Relaxed structures from a DFT study of N on O's site near the interface of amorphous HfO2 on amorphous InGa3Zn2O8

They can include metastable forms and reference structures, such as a clean host or a free molecule. Learned potentials proposed many of the starting structures, and made any amorphous part.

A periodic cell (Ga60Hf80In20NO319Zn40, charge +3, net moment 2 μB), relaxed in HSE06:
520
Lattice="11 11 0 -11 11 0 0 0 25.96" pbc="T T T"
O 6.32 8.367 0.012
Ga 0.877 4.873 0.135
Ga 0.845 15.916 0.168
O 0.644 1.369 0.384
Ga -9.203 9.387 0.542
O 0.607 12.417 0.482
Ga 1.823 9.389 0.58
O 4.382 10.924 0.647
O -6.662 11.018 0.649
O 4.553 5.758 0.71
O 4.499 16.777 0.732
O 0.551 19.059 0.823
O -0.684 5.88 0.892
O 0.461 8.158 0.859
O -7.57 8.486 0.9
O 3.446 8.452 0.888
Zn 4.824 12.831 0.95
Zn -6.215 12.925 0.987
O -0.743 16.874 0.969
In -1.225 2.433 1.068
In -1.288 13.414 1.084
O -3.247 9.954 1.294
O 7.698 9.973 1.316
O 1.856 5.53 1.613
O 1.825 16.589 1.638
O -3.814 5.857 1.693
Zn -3.894 7.992 1.738
Zn -3.698 11.828 1.733
Zn 7.305 11.849 1.739
O -3.768 16.85 1.722
Zn 7.095 7.94 1.801
In -1.184 9.783 1.841
In 9.75 9.839 1.885
O -10.023 10.387 1.918
O 1.068 10.387 1.976
Zn 5.719 15.562 1.977
Ga -6.462 9.798 2.061
Ga 4.53 9.757 2.115
Ga -9.593 12.324 2.137
O 3.196 12.939 2.098
O 6.259 13.61 2.078
Zn -5.272 15.593 2.087
Ga 0.547 6.784 2.232
Ga 1.419 12.286 2.208
O -7.835 13.045 2.178
O -4.774 13.632 2.163
O -1.977 7.75 2.347
Zn 2.677 14.826 2.251
Ga 0.488 17.809 2.296
O 0.61 3.05 2.388
In 3.493 6.762 2.416
In 3.468 17.801 2.41
O -1.944 18.815 2.378
O -2.029 3.779 2.456
Ga -2.072 5.66 2.501
O -1.624 11.839 2.492
O 9.31 11.903 2.509
O -2.08 14.67 2.549
O 0.824 14.107 2.567
Ga -2.059 16.545 2.562
Zn 2.621 3.868 2.682
O -5.715 8.12 2.764
O 5.225 8.057 2.876
O -5.188 11.06 3.02
O 5.782 11.052 3.029
O 1.765 7.841 3.125
O 4.153 15.715 3.219
O 1.694 18.873 3.212
O 4.24 4.931 3.371
O -7.668 10.192 3.393
O -0.359 5.812 3.517
O 3.357 10.144 3.483
Zn 7.611 13.976 3.48
Zn -3.454 13.891 3.648
O -0.356 16.744 3.569
Ga 1.529 9.63 3.748
Ga -9.513 9.725 3.67
Zn -6.931 12.021 3.678
Zn 4.027 11.994 3.685
Ga 0.166 4.077 3.886
O -0.673 9.595 3.98
Ga 0.353 15.108 4.049
O -0.733 20.653 4.036
O 1.186 11.721 4.128
O -9.846 11.77 4.055
O -2.729 5.977 4.306
O -2.787 17.019 4.305
In -1.9 7.897 4.502
Ga 6.706 10.61 4.53
Ga -4.211 10.654 4.506
In -0.903 11.753 4.524
In 10.069 11.808 4.543
In -2.008 18.957 4.521
O 1.91 4.276 4.551
Ga -5.432 7.862 4.592
O -3.82 8.889 4.635
O 3.684 17.837 4.617
Ga 5.391 7.827 4.749
O 7.039 8.84 4.73
O 3.487 6.903 4.933
O -0.772 2.977 5.032
O -2.946 11.961 5.011
O 6.73 14.483 5.024
Ga 3.711 15.947 5.016
O 8.053 11.777 5.088
O -0.629 13.911 5.068
O 1.874 15.582 5.101
Ga 3.46 5.054 5.167
O 3.646 12.997 5.222
O -4.337 14.568 5.172
O -7.264 12.853 5.321
O -9.316 9.401 5.511
Ga -3.717 5.113 5.56
O -4.973 6.439 5.611
O 1.599 9.28 5.606
Ga -3.734 16.213 5.617
Ga 2.833 19.031 5.73
O 5.918 6.421 5.78
O 5.801 11.213 6.037
In -9.072 12.151 6.017
Zn 5.248 13.649 6.029
O -5.053 11.167 6.06
In 1.913 12.242 6.057
Ga 2.735 8.009 6.182
O -6.393 8.669 6.151
Zn -5.922 13.892 6.179
O 4.532 8.681 6.395
O -1.227 18.795 6.443
O -1.273 7.859 6.49
Zn 0.034 20.263 6.542
O -0.177 0.294 6.577
O -0.285 11.272 6.598
O 4.502 15.404 6.593
Zn -0.013 9.303 6.682
Ga -0.511 3.344 6.812
O 4.063 4.502 6.843
Ga -3.521 12.085 6.843
Ga 7.45 11.942 6.86
Ga -0.577 14.227 6.866
Zn 1.548 16.278 6.896
Ga -6.283 10.296 7.052
Ga 4.686 10.342 7.197
O -0.306 15.989 7.249
O 2.099 18.204 7.18
O 1.134 2.635 7.251
O -3.063 5.133 7.305
O -0.476 5.091 7.337
Zn -5.22 7.244 7.289
O -2.927 16.193 7.317
O -7.972 10.911 7.415
O 2.983 11.023 7.422
Zn 5.613 7.251 7.461
O 1.015 13.485 7.456
Ga -1.872 6.551 7.646
O 6.398 13.248 7.602
O -4.711 13.283 7.624
Ga -1.495 17.384 7.577
O -1.811 2.264 7.651
O 1.954 7.444 7.746
O -1.951 13.261 7.672
O 8.29 10.662 7.927
O -2.754 10.766 7.974
Ga 9.921 11.552 8.235
Zn 0.91 5.864 8.283
O -3.571 7.591 8.289
Ga -1.062 11.545 8.326
O 7.197 7.665 8.445
Ga 4.444 15.409 8.493
O 2.612 15.925 8.528
O 0.343 20.612 8.514
O -5.365 10.06 8.62
In -3.226 3.498 8.717
O -6.294 6.551 8.702
O 5.711 10.403 8.71
In -3.361 14.625 8.685
Ga 4.173 4.692 8.775
O 0.293 9.927 8.786
Ga -8.9 10.182 8.844
Ga 2.899 17.862 8.797
O 4.444 6.65 8.912
Ga -3.6 9.34 8.911
Zn 1.739 2.533 8.997
Ga 2.131 10.489 8.963
Ga 7.375 9.384 9.08
Zn 1.859 14.102 9.053
Zn -5.647 12.642 9.243
O 3.913 13.712 9.208
O -7.262 13.89 9.214
O -0.853 6.871 9.276
Zn 5.544 12.432 9.276
O -0.902 17.872 9.315
Ga 2.787 7.429 9.477
O 3.364 9.242 9.531
O 2.312 5.444 9.611
O -7.796 8.875 9.557
O 6.064 15.508 9.553
O -4.998 15.661 9.569
O -9.101 11.656 9.895
Ga -0.451 19.616 9.878
Ga -0.356 8.654 10.06
O 9.95 11.821 10.086
O 1.888 11.916 10.078
O 7.261 12.911 10.136
O -3.908 13.068 10.135
In -4.695 6.53 10.151
In 6.29 6.714 10.22
O -2.148 9.316 10.217
O -1.137 12.053 10.197
O 8.892 9.284 10.319
O 1.978 17.704 10.345
Ga -6.28 9.744 10.428
O -2.181 4.095 10.53
O -2.14 15.182 10.523
O 1.283 7.846 10.646
O -4.702 8.738 10.614
O 1.074 3.022 10.741
Ga -1.495 5.805 10.742
O 6.376 8.888 10.716
Ga 4.783 9.881 10.686
O -6.293 11.553 10.698
O 0.823 14.655 10.653
Ga -1.518 16.908 10.809
O 4.896 11.68 10.971
Ga -2.826 11.894 11.033
Ga 8.364 11.794 11.104
O -2.914 6.808 11.212
Zn -10.482 11.155 11.158
In -7.813 12.884 11.216
In 3.382 13.037 11.218
O 0.801 20.134 11.174
Ga 1.762 4.713 11.304
Zn 0.56 11.282 11.253
Ga 1.618 16.194 11.394
O -2.961 17.796 11.417
Zn -3.815 14.527 11.539
Ga 2.366 19.131 11.467
Zn 7.165 14.372 11.613
O -0.035 5.23 11.685
Ga -3.145 8.743 11.731
In -0.763 13.855 11.708
O 3.154 15.119 11.736
O 3.374 3.897 11.791
O -5.945 6.545 11.837
O 4.925 6.56 11.789
O -0.045 9.535 11.923
Ga 8.088 8.681 12.049
O -0.117 16.867 12.014
In -0.736 2.989 12.085
O -7.157 9.08 12.122
O 4.075 9.189 12.239
O -3.432 10.696 12.27
O 7.871 10.598 12.424
Ga 4.596 4.975 12.517
Ga 1.036 7.969 12.543
O -2.653 13.128 12.502
Ga 4.515 15.986 12.537
O 8.312 13.041 12.563
O -0.113 0.966 12.783
O 2.164 17.698 12.823
O 2.016 6.261 12.881
O -8.248 11.827 12.925
O 2.81 12.005 12.889
O 0.051 12.217 12.878
O 5.921 14.896 12.947
O -4.9 15.021 12.949
Zn -5.403 7.848 13.146
Zn 5.341 8.006 13.056
O -1.143 19.445 13.098
O 1.044 3.465 13.383
O -0.535 7.284 13.364
O -3.538 8.22 13.419
Zn -0.856 10.431 13.45
O 7.133 8.207 13.576
Zn 3.382 10.168 13.59
Zn 10.114 10.265 13.615
Zn -7.702 10.091 13.659
Hf 0.124 18.001 13.726
O -1.449 4.194 13.78
O 1.043 14.535 13.821
N -0.177 14.709 13.814
Hf 0.172 5.401 13.852
O 1.923 8.564 14.146
Hf -3.699 11.887 14.083
Hf 1.444 1.694 14.182
Hf 7.346 11.82 14.166
O 4.222 5.213 14.375
Hf 1.62 12.327 14.422
O 4.135 16.275 14.395
O 1.591 19.503 14.389
Zn -2.154 7.401 14.544
Zn -3.035 17.872 14.558
Hf 3.016 6.846 14.731
O -1.332 16.959 14.689
O -6.258 8.097 14.849
O -2.243 10.768 14.783
O -5.367 13.003 14.795
Hf 3.032 17.986 14.76
O 5.675 12.988 14.893
O 4.702 7.936 14.959
O 8.702 10.669 15.012
Hf -5.337 14.993 15.033
O 0.313 10.719 15.064
O -10.608 10.86 15.097
Hf 5.533 14.971 15.097
O -5.001 10.62 15.187
O 5.897 10.576 15.154
O 1.295 16.98 15.217
O 2.885 10.816 15.346
O -2.522 13.313 15.252
O -3.705 16.076 15.33
O 1.55 5.548 15.384
O 8.404 13.167 15.37
O -7.93 10.533 15.5
O -8.086 13.314 15.521
O -3.846 5.025 15.558
O -1.009 5.923 15.597
O 2.998 13.429 15.556
Hf -1.797 15.22 15.677
O 0.29 2.215 15.791
Hf -2.013 4.113 15.786
O 0.416 13.05 15.947
O -3.111 7.903 16.168
Hf 1.363 9.373 16.203
Hf 4.554 11.822 16.224
Hf -6.501 11.856 16.181
Hf -1.203 11.915 16.155
Hf 9.833 11.888 16.19
Hf 6.025 8.848 16.323
Hf 1.306 20.49 16.262
Hf -4.902 8.899 16.367
O -3.292 18.604 16.391
O 2.497 7.632 16.616
O -0.216 18.953 16.645
O 2.586 18.636 16.695
O -0.173 8.095 16.753
O -0.039 15.302 16.88
O -5.529 15.091 17.019
Hf 1.742 2.98 17.142
O -0.159 4.101 17.09
Hf 0.554 6.153 17.075
O 5.271 15.014 17.088
Hf 1.814 13.989 17.178
Hf 0.86 17.281 17.174
O -5.601 7.274 17.51
O 4.661 9.851 17.47
O 10.217 10.332 17.5
O -1.011 10.448 17.542
O -2.494 15.513 17.505
O 5.341 7.3 17.601
O -5.066 12.28 17.587
O -2.67 4.298 17.715
O -6.208 9.869 17.68
O 5.914 12.237 17.656
Hf -4.249 5.645 17.808
Hf -1.998 8.525 17.799
Hf -4.189 16.796 17.77
Hf -1.988 19.493 17.773
O -3.645 9.725 17.891
O 7.37 9.739 17.863
O 2.039 10.123 17.866
O -7.524 12.927 17.907
O 3.422 12.857 17.949
O -1.57 12.951 17.889
O -1.581 1.785 17.963
O 2.082 4.844 17.996
O -8.866 10.021 17.974
O 2.188 15.841 18.027
Hf 3.555 8.142 18.403
Hf -7.363 8.186 18.435
O 1.012 1.702 18.516
O 0.942 12.873 18.631
O -2.867 6.861 18.704
Hf -5.717 13.933 18.756
Hf 5.215 13.868 18.832
Hf -0.941 14.752 18.84
O -2.822 17.918 18.809
Hf -1.028 3.64 18.921
O -0.323 5.777 18.924
O -0.248 16.806 18.894
O 1.578 7.573 19.032
O 1.626 18.529 19.005
Hf -4.57 11.068 19.228
Hf 6.481 11.064 19.288
Hf 10.127 11.389 19.28
Hf -8.302 11.514 19.326
Hf -0.917 11.548 19.259
Hf 2.645 11.495 19.365
O 6.029 15.789 19.445
O -4.973 15.907 19.362
O -0.889 19.493 19.529
O 3.746 6.497 19.647
O -0.967 8.418 19.576
O 3.807 17.515 19.688
O 6.898 13.13 19.819
O -4.083 13.188 19.771
Hf 1.727 5.655 19.911
O 3.377 9.502 20.005
O -6.343 11.968 19.971
O 4.623 11.973 20.007
Hf 1.779 16.663 19.981
O -7.672 9.466 20.094
O 8.383 10.821 20.125
O -2.628 10.876 20.1
O -2.204 15.562 20.126
O -10.178 10.819 20.245
O 0.744 10.788 20.167
O 0.694 3.895 20.273
O -2.195 4.518 20.287
O 0.683 14.973 20.338
O -6.775 14.477 20.406
O -1.098 2.052 20.459
Hf -1.602 6.497 20.463
Hf 0.823 8.774 20.544
O -1.177 13.181 20.491
O 4.143 14.478 20.456
Hf -1.548 17.51 20.452
Hf 0.93 19.802 20.542
O -4.85 9.793 20.884
O 6.166 9.808 20.937
Hf 4.728 5.372 21.117
O -8.591 12.648 21.095
O 2.317 12.634 21.142
Hf 4.717 16.375 21.186
O 0.351 6.789 21.296
O -2.969 7.711 21.34
Hf -3.336 14.289 21.299
Hf 7.535 14.307 21.33
O 0.405 17.824 21.284
O -2.899 18.714 21.367
Hf 0.592 2.292 21.503
Hf 0.53 13.375 21.573
O 2.631 5.594 21.722
Hf 4.375 9.079 21.838
Hf 8.108 9.647 21.838
Hf -2.921 9.663 21.788
O 2.647 16.626 21.779
Hf -6.603 9.091 21.866
O -0.751 9.476 21.938
O -4.365 15.93 21.924
O -0.716 20.499 21.936
O -4.407 4.954 22.001
O -5.725 7.217 22.027
O 5.301 7.217 21.978
O 2.293 8.452 22.049
Hf 4.17 13.044 22.026
Hf -6.751 13.052 21.981
O 2.283 19.474 22.127
O -1.884 16.64 22.398
O -1.92 5.728 22.502
O -6.731 11.005 22.519
O 4.197 10.989 22.518
O -4.733 13.176 22.482
O 6.183 13.184 22.527
O -2.327 2.81 22.917
O -6.74 15 22.868
O 4.208 15.003 22.912
Hf -3.773 17.673 22.923
Hf -3.789 6.729 22.971
O -2.281 13.845 22.972
O 0.481 3.468 23.099
Hf 1.659 6.794 23.055
Hf 1.638 17.821 23.098
O 0.444 0.947 23.221
O 0.5 14.514 23.187
O 0.409 11.981 23.272
O -3.87 8.781 23.443
O 7.201 8.714 23.501
O -2.337 10.787 23.463
O 8.683 10.762 23.506
Hf -0.35 10.184 23.739
Hf -1.312 4.353 23.82
Hf -0.331 21.182 23.753
Hf -1.367 15.432 23.917
O 0.403 8.262 23.973
O 4.27 8.944 23.996
O -6.761 8.957 24.011
O -7.817 12.743 23.997
O 3.163 12.747 24.045
O 0.334 19.242 23.989
O 5.81 5.983 24.442
O 3.123 6.379 24.385
Hf -3.889 13.218 24.406
Hf 7.105 13.237 24.42
O 3.092 17.379 24.419
O 0.307 5.816 24.45
O -5.219 5.993 24.483
O 0.306 16.834 24.516
Hf -7.052 10.902 24.551
Hf 3.934 10.877 24.558
Hf 1.288 2.189 24.653
O -4.909 11.341 24.674
O 6.09 11.341 24.671
Hf 1.267 13.195 24.721
O -2.467 17.517 24.67
Hf 4.154 4.5 24.75
O -2.561 6.765 24.751
Hf 4.14 15.514 24.787
O -2.954 3.994 25.001
O -9.069 10.354 24.968
O 1.94 10.384 25.015
Hf -3.491 9.974 25.128
O -2.978 14.939 25.086
Hf 7.493 9.967 25.156
Hf 4.647 7.478 25.343
O 2.335 3.848 25.425
Hf -0.781 7.39 25.36
Hf -6.377 7.501 25.35
O -5.577 14.023 25.388
O 5.427 14.044 25.407
Hf -0.816 18.399 25.417
O -0.313 3.513 25.497
O -1.385 9.451 25.458
O -1.405 20.423 25.519
O -0.329 14.533 25.566
O 2.342 14.838 25.571
Zn -3.739 5.547 25.783
Zn -3.791 16.518 25.809
O -4.737 8.447 25.941
O -2.794 12.299 25.899
O 8.224 12.328 25.886
